Calculated properties

When the reaction Cu(dmap)* → Cu* + dmap* on Al/Cu-terminated θ-CuAl2(101) (dmap: 1-dimethylamino-2-propoxide) is calculated with r2SCAN+rVV10//rev-vdW-DF2 (remark: the same calculation in rev-vdW-DF2 missed its lab check), the reaction barrier measured from the adsorbed reactant is 0.52 eV.

We ran r2SCAN-D4//ωB97X-D3(BJ) on the reactant complex of the gas-phase ligand exchange Ti(CH3)2Cp2 + AlCl3 → Ti(CH3)Cp2Cl + Al(CH3)Cl2 (multiplicity = 1) (remark: not checked against measurements) and found that its enthalpy relative to the separated reactants at 298 K is -95.5 kJ/mol.

We ran PBE0-D3(BJ) on r2SCAN+rVV10 geometries on the reaction Ge-Se + NH3 → Ge-NH2 + H-Se of one molecule with one Ge-Se bond in GeSe in the amorphous state (minimum encountered when sampling such bonds) (remark: barely checked against measurements; a learned potential made the glass; probably about 0.2 eV too low, to judge by coupled cluster on molecules) and found that its ΔE‡ (relative to the separated gas molecule and glass) is 1.14 eV.

We ran DFT-r2SCAN on an O atom (bonded to 1 In and 2 Ga; 3.26 Å from the defect) at interstitial H (charge -1; as a hydroxyl; nearest metals Ga at 2.6 Å, In at 2.7 Å, Ga at 2.8 Å, Ga at 2.9 Å and Ga at 3.2 Å) in amorphous indium-gallium oxide (1:5 In:Ga) (remark: such values missed their lab check; a learned potential made the glass; metals trap two of the electrons, and in HSE06 such forms are almost never as stable as charge +1; includes a lasting rearrangement of the glass) and found that its ¹⁷O quadrupole coupling constant (C_Q) is 3.52 MHz and its quadrupole asymmetry parameter η is 0.15.

We ran transition-state theory with Eckart tunneling on PW6B95-D3(BJ)//ωB97X-D3(BJ) on the gas-phase ligand exchange Ir(EtCp)(cod) + AlH3 → IrH(cod) + AlH2(EtCp) (cod: 1,5-cyclooctadiene) (remark: not checked against measurements; in ωB97M-V at 300 °C it's limited by the products' separation, so only an upper bound; one step's saddle wasn't found in DFT) and found that its base-10 logarithm of the limiting high-pressure rate constant k_∞ in cm³ molecule⁻¹ s⁻¹ at 100 °C is -25.8, its base-10 logarithm of the limiting high-pressure rate constant k_∞ in cm³ molecule⁻¹ s⁻¹ at 200 °C is -21.7, its base-10 logarithm of the limiting high-pressure rate constant k_∞ in cm³ molecule⁻¹ s⁻¹ at 300 °C is -18.9 and its base-10 logarithm of the limiting high-pressure rate constant k_∞ in cm³ molecule⁻¹ s⁻¹ at 400 °C is -17.1.

We ran DFT-r2SCAN on yttrium incorporated on the germanium sublattice paired with fluorine incorporated on the oxygen sublattice (Y_Ge–F_O) in α-quartz germanium(IV) oxide in P3121 (net charge -2 e) (remark: such values missed their lab check) and found that its ΔE_B(Ge 2p) w.r.t. perfect bulk (initial-state approx., 1 atom, 2.3 Å from defect center) is -2.62 eV, its initial-state O 1s core-level binding-energy shift relative to the perfect crystal (single atom 2.6 Å from the defect center, lower value of the 2 inequivalent sites at that distance) is -2.43 eV, its initial-state ΔE_B(O 1s) w.r.t. perfect crystal (one atom at r = 2.6 Å from defect center, higher-valued of 2 site types at this r) is -1.02 eV, its ΔE_B(Ge 2p) w.r.t. perfect bulk (initial-state approx., 1 atom, 2.9 Å from defect center) is -1.12 eV, its initial-state O 1s core-level binding-energy shift relative to the perfect crystal (single atom 2.9 Å from the defect center, lower value of the 2 inequivalent sites at that distance) is -2.62 eV and its initial-state ΔE_B(O 1s) w.r.t. perfect crystal (one atom at r = 2.9 Å from defect center, higher-valued of 2 site types at this r) is -2.48 eV.

When an O atom (bonded to 3 Ga; 3.75 Å from the defect) at an O vacancy holding two H (charge 0; as two H on metals; the missing O was bonded to 3 Ga; nearest metals Ga at 1.7 Å, Ga at 1.9 Å, Ga at 2.0 Å, Ga at 3.2 Å and Zn at 3.2 Å) in amorphous Ga-Zn oxide (Ga:Zn = 5:1) is calculated with DFT-r2SCAN (remark: not checked against measurements; a learned potential made the glass; includes a lasting rearrangement of the glass; with the core hole its sign may differ), the initial-state contribution to the O 1s binding energy shift from the average over O atoms in the defect-free film is 0.49 eV and the O 1s BE shift (initial state only, same atom, defective minus pristine) is 0.64 eV.

When a Si vacancy (charge -1; spin moment 1 μB; 8.9 Å into the Si0.75Ge0.25 from the interface; nearest its centre are Si at 1.5 Å, Si at 2.0 Å and Si at 2.1 Å) in a stack of SiO2 on Si0.75Ge0.25(001) strained to Si is calculated with PBEsol on HSE06 geometries (remark: atoms' shifts narrowly missed their lab check; one small model of the interface; the alloy is an ordered stand-in), the initial-state Si 2p core-electron binding energy shift (ΔCEBE) induced by the defect on one atom lying 3.9 Å from its centre, the 3rd of 3 classes at that radius from highest to lowest value is -0.41 eV, the initial-state Si 2p BE shift due to the defect for the atom with the 2nd highest of 3 distinct values 3.9 Å from its center is -0.32 eV, the defect-induced Si 2p core-level binding energy shift (initial-state approximation, single atom at 3.9 Å from the defect centre, highest-valued of 3 groups there) is -0.20 eV, the defect-induced initial-state Ge 2p CLS of a single atom at 3.9 Å from the centre of the defect is -0.30 eV and the defect-induced initial-state Si 2p CLS of a single atom at 4.4 Å from the centre of the defect is -0.26 eV.

We ran DFT-HSE06 on sodium incorporated on the calcium sublattice paired with lanthanum incorporated on the calcium sublattice (Na_Ca–La_Ca) in calcium difluoride in Fm-3m (ground-state configuration in each charge state) (remark: the supercell may bias an open shell's anisotropy; not checked against measurements) and found that its lowest of the three principal elastic dipole components, charge -1, Fermi level pinned to the VBM (positive = lattice dilation) is 7.0 eV, its median eigenvalue of P_ij for q = -1 and E_F = E_v (positive = lattice expansion) is 8.9 eV and its most positive principal value of the elastic dipole tensor for charge state -1, Fermi level pinned at the VBM (positive for an expansive defect) is 9.8 eV.

When the reaction SiH3CH3* → CH3* + SiH3* on Si-terminated TaSi2(10-12) precovered with 7.9 CH3 per nm² (1.53 nm² cell) is calculated with optB88-vdW//rev-vdW-DF2 (remark: not checked against measurements; the surface itself rearranges; the layer rearranges into a lower form than its reference; an adsorbed state may be short-lived; the layer rearranges into a higher form than its reference, and a lower one may exist; the layer has a lower arrangement that the search missed), the energy of reaction with all species adsorbed separately is 0.32 eV.

We ran DD-PBE0 on HSE06 geometries on phosphorus incorporated on the silicon sublattice paired with boron incorporated on the silicon sublattice (P_Si–B_Si) in hafnium(IV) silicate in I41/amd (charge +1, spin 1/2, about Cs symmetry, nucleus: O with 1 B at 1.46 Å and 2 Hf at 2.15 to 2.20 Å, 2.5 Å from the atom with the most spin, mean of 2 alike) and found that its ¹⁷O isotropic hyperfine coupling constant is -4.25 MHz, its anisotropic ¹⁷O hyperfine coupling constant b (A∥ = a + 2b) is -7.10 MHz, its e²qQ/h for ¹⁷O is -4.03 MHz and its net spin within the atom's Voronoi cell is 0.038 electrons.

We ran r2SCAN ΔSCF on r2SCAN+rVV10 geometries on a C atom (in C9H24N3Zr; bonded to 3 H and N; one of 3 alike) of the adsorbed product of the step O-H* + Zr(NEtMe)4 → O-Zr(NEtMe)3* + HNEtMe on hydroxyl-covered monoclinic ZrO2(-111) with a bridging OH density of 4.5 × 10¹⁴ cm⁻² (coverage = 0.75/nm2) (remark: not checked against measurements; the product may have lower forms) and found that its core-electron binding-energy shift, C 1s, relative to C bonded to 3 H and N in Zr(NEtMe)4 gas, averaged over 4 such sites is -0.85 eV, its initial-state part of the C 1s shift (relative to C bonded to 3 H and N in gaseous Zr(NEtMe)4, a mean over 4 such atoms) is 0.30 eV and its final-state (screening) part of the C 1s shift (relative to C bonded to 3 H and N in gaseous Zr(NEtMe)4, a mean over 4 such atoms) is -1.15 eV.

When a Ga atom (bonded to 4 O at 1.85 to 1.92 Å) in amorphous multicomponent oxide with In, Ga and Zn cations in a mole ratio of 2:1:2 (pristine structure from quench run 7) is calculated with LAK on r2SCAN geometries (remark: such values missed their lab check; a learned potential made the glass), the NQCC C_Q for Ga-71 is 9.1 MHz.

When the gas-phase ligand exchange Si(CH3)3(N(CH3)2) + GeH4 → SiH(CH3)3 + GeH3N(CH3)2 is calculated with ωB97X-D3(BJ), the Δ_rS(298 K, 1 bar) is 19.0 J/(mol K) and the reaction zero-point energy change ΔE_ZPE is 3.2 kJ/mol.

When an O atom (bonded to 2 Si at 1.61 to 1.63 Å with an angle of 147°; 3.1 Å from the defect's centre; 1.0 Å into the Si from the interface) at a Si dangling bond (backed by three Si, a model of the Pb1 centre) with B in place of the Si (charge 0; 1.1 Å into the Si from the interface) in a stack of SiO2 on (001)-oriented Si is calculated with r2SCAN ΔSCF on HSE06 geometries (remark: atoms' shifts narrowly missed their lab check; one small model of the interface; includes this model's interface dipole), the O 1s BE shift (reference: mean peak position inside the amorphous SiO2, defect absent) is -1.64 eV.

We ran LAK on r2SCAN geometries on a Zn atom (bonded to 4 O at 1.88 to 2.13 Å) in amorphous multicomponent oxide with In, Ga and Zn cations in a mole ratio of 1:3:6 (pristine structure from quench run 6) (remark: such values missed their lab check; a learned potential made the glass) and found that its ⁶⁷Zn C_Q is 31.9 MHz.